Computed values

When an additional Ar atom in a-Ta₂N (mean over cells, most stable site half filled in equilibrium with ideal Ar gas) is calculated with RPBE on rescaled r²SCAN geometries (remark: not checked against measurements; the glass itself settled at a site, which makes this unsure; a most stable site has a host atom moved to another place, and a lower one may have been missed; a site's energy may be too low, if the glass itself settled; a learned potential made the glass), the log10 of the gas pressure in bar at 25 °C is 70.3, the log10 of the gas pressure in bar at 100 °C is 57.5 and the log10 of the gas pressure in bar at 400 °C is 34.7. We ran RPBE on rescaled r²SCAN geometries on an additional O atom in a-TiB₂ (mean over cells, most stable site half filled in equilibrium with ideal triplet O2 gas) (remark: not checked against measurements; the glass itself settled at a site, which makes this unsure; a most stable site has a host atom moved to another place, and a lower one may have been missed; a learned potential made the glass) and found that its log10 of the gas pressure in bar at 25 °C is -96.7, its log10 of the gas pressure in bar at 100 °C is -75.3 and its log10 of the gas pressure in bar at 400 °C is -37.4. We ran r²SCAN on an additional O atom in a-W₂C (mean over cells, most stable site half filled in equilibrium with ideal triplet O2 gas) (remark: not checked against measurements; a most stable site has a host atom moved to another place, and a lower one may have been missed; a learned potential made the glass) and found that its log10 of the gas pressure in bar at 25 °C is -74.6, its log10 of the gas pressure in bar at 100 °C is -57.6 and its log10 of the gas pressure in bar at 400 °C is -27.7. When an additional N atom in a-W₃₆Si₁₄N₅₀ (mean over cells, most stable site half filled in equilibrium with ideal N2 gas) is calculated with r²SCAN (remark: not checked against measurements; the glass itself settled at a site, which makes this unsure; a learned potential made the glass), the log10 of the gas pressure in bar at 25 °C is -43.2, the log10 of the gas pressure in bar at 100 °C is -32.6 and the log10 of the gas pressure in bar at 400 °C is -14.0. We ran r²SCAN on an additional F atom in a-Ta₄N (mean over cells, most stable site half filled in equilibrium with ideal F2 gas) (remark: not checked against measurements; a most stable site has a host atom moved to another place, and a lower one may have been missed; a learned potential made the glass) and found that its log10 of the gas pressure in bar at 25 °C is -104.1, its log10 of the gas pressure in bar at 100 °C is -81.5 and its log10 of the gas pressure in bar at 400 °C is -41.6.